Task: estimate the DFT-LDA result for a charge-neutral 180° DW in monolayer SnS-type GeS (at +2% strain along the armchair axis with the other axis held, started on a row with an upper metal, two walls per 6 cells) (remark: not checked against measurements; the wall may be at a saddle, and functionals differ widely).
Answer: wall line energy γDW (negative values indicate a preference for stripes) 71.77 meV/Å and maximum polar displacement between domain walls normalized to the single-domain value 0.93